compound	system	theory	remark	electronic reaction energy [eV]	reaction free energy with each gas at 1 bar (200 °C) [eV]	reaction free energy with each gas at 1 bar (300 °C) [eV]	reaction free energy with each gas at 1 bar (400 °C) [eV]
the reaction Rh(hfac)(CO)2(g) + 4 O3(g) + 1/2 H2(g) → Rh(s) + CF3CHO(g) + CF2O(g) + 2 CO2(g) + 2 CO(g) + 4 O2(g) + HF(g)	hfac: hexafluoroacetylacetonate	optB88-vdW//rev-vdW-DF2	this method missed its lab check, putting depositions too far uphill	-12.21	-16.38	-17.23	-18.07
reaction Ru(CH2CHCHCH2)(CO)3(g) + 1/3 (CH3)3CNH2(g) → Ru(s) + CH2CHCHCH2(g) + 5/6 CH3CCH(g) + 3/2 CO2(g) + 1/3 HCN(g)	-	RPBE//rev-vdW-DF2	this method missed its lab check, putting depositions too far uphill	1.41	-0.34	-0.68	-1.01
balanced reaction MoO$_{2}$I$_{2}$(g) + 3 H$_{2}$(g) ⟶ Mo(s) + 2 HI(g) + 2 H$_{2}$O(g)	-	rev-vdW-DF2	this method missed its lab check, putting depositions too far uphill	0.58	0.73	0.70	0.68
reaction Ir(C2H4)2Cp(g) + 1/2 H2(g) → Ir(s) + CpH(g) + 2 C2H4(g)	-	optB88-vdW//rev-vdW-DF2	this method missed its lab check, putting depositions too far uphill	-0.15	-1.41	-1.66	-1.91